Calculated properties

Compound & Case & Theory & Remark & Result \\
\hline
5-atom Bi nanocluster on a bare rutile TiO$_{2}$(110) support & lowest form found, unreacted with the surface & rev-vdW-DF2 & the same calculation in r2SCAN+rVV10 missed its lab check; depends on the slab's thickness & energy released per atom when isolated adatoms aggregate into the cluster (positive if exothermic) 1.42 eV; E_(N−1) + E$_{1}$ − E$_{N}$ (adsorbed clusters and isolated adatom) 1.70 eV; per-atom atomization energy of the supported cluster, to free atoms and the bare surface 2.53 eV; energy to split into supported clusters of 3 and 2 atoms 1.66 eV \\
Hf(NH$_{3}$)Cl$_{3}$* fragmentation step giving HfCl$_{3}$* + NH$_{3}$* on a HfN(100) slab with an Hf/N mixed termination & - & rev-vdW-DF2 & this method missed its lab check & E$_{a}$ from the adsorbed reactant 0.55 eV \\